DFT results

When TlInS in No. 63 is calculated with DFT (r2SCAN), the largest S–ligand distance in the first coordination shell is 2.596 Å.

When PdAl₂Se₄ in No. 121 is calculated with PET-OMAD-S (machine-learned potential), the lowest q = 0 optical phonon frequency ν_opt (minus sign if imaginary) is 62.40 1/cm.

We ran PET-MAD-S 1.6 (machine-learned potential) on HfSnO₄ in No. 65 (at 6 GPa) and found that its lowest q = 0 optical phonon frequency ν_opt (minus sign if imaginary) is 98.71 1/cm, its lattice thermal conductivity at 300 K, averaged over x, y and z is 32.33 W/mK and its κl,avg (300 K, no isotope scattering) is 32.95 W/mK.

We ran DFT-PBEsol on TiAuAl in No. 216 and found that its calculated Eg (direct) is 0.761 eV.

When ScPtSn in No. 216 is calculated with DFT-PBEsol (remark: without LO-TO splitting), the ω_max(Γ) is 219 1/cm.

We ran DFT-PBEsol on PoGa2S4 in I4/m and found that its elastic tensor component C33 is 94.80 GPa, its elastic tensor component C44 is 16.23 GPa, its max. Γ phonon freq. (computed cell) is 392.1 1/cm, its Poisson's ratio from the Hill-averaged bulk and shear moduli is 0.132, its longitudinal wave velocity of the polycrystalline aggregate is 3.170 km/s and its polycrystalline transverse sound velocity is 2.064 km/s.

When Hg₃Zn₂S₅ in No. 44 is calculated with PET-MAD-S 1.6 (machine-learned potential) (remark: without LO-TO splitting), the ω_max(Γ) is 307 1/cm.

When In₂TeS₄ in No. 87 is calculated with DFT-PBEsol, the relative permittivity εr (electronic contribution, averaged over directions) is 8.313 and the n∞ (orientational average) is 2.883.

We ran PET-OMat-S (machine-learned potential) on MgGa₂GeN₄ in No. 121 (-1% [001] uniaxial strain) and found that its lowest q = 0 optical phonon frequency ν_opt (minus sign if imaginary) is 197.0 1/cm.

When MnPbSeTe in No. 31 is calculated with rVV10 (remark: not the ground state), the lowest q = 0 optical phonon frequency ν_opt (minus sign if imaginary) is 23.87 1/cm.

We ran DFT (LDA) on AgCuHgPbTe₄ in No. 82 and found that its E_f is -0.07 eV atom⁻¹.

When TiPS in P4/nmm is calculated with hybrid DFT (HSE06), the calculated band-gap energy is 0.00 eV.

We ran DFT-PBEsol on BeCdSSe in No. 26 and found that its V/N is 20.3 Å^3/atom.

We ran PET-MAD-S 1.6 (machine-learned potential) on CuGa2AsTe2 in I-4m2 (remark: without LO-TO splitting) and found that its ω_max(Γ) is 246 1/cm.

We ran PBEsol0+SOC on GeSnO₄ in No. 14 and found that its calculated band-gap energy is 3.69 eV.

We ran DFT (r2SCAN) on cubic BAs in F-43m and found that its max. Γ phonon freq. (computed cell) is 739.1 1/cm.